Calculated properties

reaction CH3OH* → CH3* + OH* on Rh(211) precovered with 1.7 hfac per nm², 1.78 nm² cell, hfac: hexafluoroacetylacetonate | optB88-vdW//rev-vdW-DF2 (remark: the same calculation in rev-vdW-DF2 missed its lab check on clean surfaces' barriers; the layer has a lower arrangement that the search missed; the search may have missed a lower arrangement of the layer; any barrier to entering the layer is left out) | transition-state energy relative to the gas-phase reactant 0.19 eV
reaction Ru(C6H6)(chd)* → Ru(cyclo[CCHCHCHCHCH])(chd)* + H* on Ru(10-15) precovered with 1.2 chd per nm², 1.69 nm² cell, chd: 1,3-cyclohexadiene | RPBE//rev-vdW-DF2 | transition-state energy relative to the gas-phase reactant 0.85 eV | ETS(covered) − ETS(clean), both relative to the gas phase 1.60 eV
surface reaction IrH(PF3)4_ads → Ir(PF3)4_ads + H_ads on Ir(111) with 3.7 × 10¹⁴ cm⁻² of preadsorbed N, surface cell area 1.61 nm² | r2SCAN+rVV10//rev-vdW-DF2 (remark: the same calculation in rev-vdW-DF2 missed its lab check on clean surfaces' barriers; the barrier may be too low, as DFT didn't follow the whole path; any barrier to entering the layer is left out) | transition-state energy relative to the gas-phase reactant -0.67 eV
CH3CH(CH3)OH* dissociation to CH3CH(CH2)OH* and H* on the Mo(110) surface at a Cp precoverage of 2.3 nm⁻², surface cell area 1.75 nm² | optB88-vdW//rev-vdW-DF2 (remark: the same calculation in rev-vdW-DF2 missed its lab check on clean surfaces' barriers; any barrier to entering the layer is left out) | transition-state energy relative to the gas-phase reactant -0.08 eV
splitting of Co(CH2CHCH2)(CO)3* into Co(CO)3* and CH2CHCH2* on the silicon-terminated (111) face of CoSi2 already carrying 6.1 adsorbed cobalt atoms per square nanometer, surface cell area 1.49 nm² | r2SCAN+rVV10//rev-vdW-DF2 (remark: the same calculation in rev-vdW-DF2 missed its lab check on clean surfaces' barriers; the barrier may be far too high, as the path may not begin at the reactant's lowest pose; may include the slab's own magnetism; a lower path, on which other bonds change too, may exist; only an estimate, as no saddle converged) | transition-state energy relative to the gas-phase reactant -1.69 eV
splitting of surface-bound SiH3CH3 into adsorbed SiH2CH3 and one hydrogen adatom on the silicon-terminated (110) face of Mo3Si precovered with 11.1 carbon atoms per square nanometer, surface cell area 1.35 nm² | r2SCAN+rVV10//rev-vdW-DF2 (remark: the same calculation in rev-vdW-DF2 missed its lab check on clean surfaces' barriers; the layer has a lower arrangement that the search missed; the surface itself rearranges; counts from the reactant's rearranged layer; may include a further rebuilding of the surface; any barrier to entering the layer is left out) | transition-state energy relative to the gas-phase reactant -0.02 eV
reaction Al(N(CH3)2)3* → Al(N(CH3)2)2* + N(CH3)2* on Al-terminated θ-CuAl2(001) precovered with 6.6 I per nm², surface cell area 1.83 nm² | RPBE//rev-vdW-DF2 (remark: the surface itself rearranges; only an estimate, as no saddle converged; further bonds break past the saddle) | transition-state energy relative to the gas-phase reactant 4.76 eV
SiH2I2* → SiH2I* + I* on Si-terminated C54-TiSi2(111) with preadsorbed CH3 at 10.3 nm⁻², surface cell area 1.36 nm² | optB88-vdW//rev-vdW-DF2 (remark: the same calculation in rev-vdW-DF2 missed its lab check on clean surfaces' barriers; the layer has a lower arrangement that the search missed; the surface itself rearranges; counts from the reactant's rearranged layer; may include a further rebuilding of the surface; the barrier may be too low, as DFT didn't follow the whole path) | transition-state energy relative to the gas-phase reactant 1.14 eV
the reaction RuH2(PF3)4* → RuH2(PF3)3* + PF3* on Al/Ru-terminated RuAl(110) | rev-vdW-DF2 (remark: this method missed its lab check; only an estimate, as no saddle converged) | transition-state energy relative to the gas-phase reactant -0.90 eV